Within PBEsol, Zr2RuIn in P4/mmm is found to have a density of states within about 0.2 eV of the Fermi level of 0.841 states/eV per atom and a mean Fermi velocity of 2.829 10⁵ m/s.

BaGa2Ge2 in I4/mmm, #139 was studied in LDA, where its density of states within about 0.2 eV of the Fermi level equals 0.367 states/eV per atom.

Within HSE06, Sr4CuAu in P4/mmm, #123 is found to have a density of states within about 0.2 eV of the Fermi level of 0.918 states/eV per atom.

Within MS2, LaNiBi2 in P4/nmm, #129 (fixed LaPdBi2 cell) is found to have a density of states within about 0.2 eV of the Fermi level of 0.684 states/eV per atom.